## triclinic Ti2SiO6 (P-1)
DFT-r2SCAN results
atomic volume: 11.4 Å3/atom

## monoclinic TaHfLaO6 (P21/c)
r2SCAN+rVV10 results
atomic volume: 13.3 Å3/atom

## triclinic CrAlScFeTe6 (P-1)
r2SCAN+rVV10 results
atomic volume: 29.1 Å3/atom

## HgNiO2 (P63/mmc)
r2SCAN+U results
atomic volume: 12.9 Å3/atom